Calculated properties

[HSE12] La-Cu-Pb compound LaCuPb [P6_3mc]: average volume per atom = 26 Å³/atom
[DFT-PBEsol] Ba2LaAcO4Br2 [Amm2], on the lattice of Ba2LaAcO4I2: median optical transition energy = 7.593 eV
[DFT-PBEsol] CrPt5 [Pm]: computed energy band gap = 0.0 eV
[DFT (LDA)] RbLiMgSe2 (rubidium lithium magnesium selenide) [I-4m2]: CBM effective mass = 0.22 mₑ
[hybrid DFT (HSE06)] Hf4AlC3 [P63/mmc], on the lattice of Hf4InC3: electronic density of states near the Fermi level (within about 0.4 eV) = 0.181 states/eV per atom
[BEEF-vdW] Cu-Ni-Al compound CuNiAl12 [R-3], -1% uniaxial strain along [11-20]: electronic density of states near the Fermi level (within about 0.4 eV) = 0.393 states/eV per atom
[BLYP] NiAs-type PtSn [P63/mmc]: electronic density of states near the Fermi level (within about 0.2 eV) = 0.383 states/eV per atom, Fermi velocity averaged over the Fermi surface = 9.346 10⁵ m/s
[TM] Ti-Cu-In compound Ti3Cu2In3 [P-62m], +0.8% biaxial strain in the (0001) plane: computed energy band gap = 0.0 eV
[hybrid DFT (HSE06)] UAu2Ge2 [I4/mmm] (remark: not the ground state): computed energy band gap = 0.0 eV
[DFT-PBEsol] HfPdNi2Si4 (hafnium palladium nickel silicide) [Pm], -2.4% uniaxial strain along [001]: d_max from Pd to its first coordination shell = 3.066 Å, mean lateral strain ε_lat = 0.922 %
[DFT (r2SCAN)] Ta4WCr3N4 (tantalum tungsten chromium nitride) [Amm2]: electronic density of states near the Fermi level (within about 0.4 eV) = 0.312 states/eV per atom
[SevenNet-0 (machine-learned potential)] Mg-V-Rh compound Mg3VRh4 [R-3m]: compression modulus = 165 GPa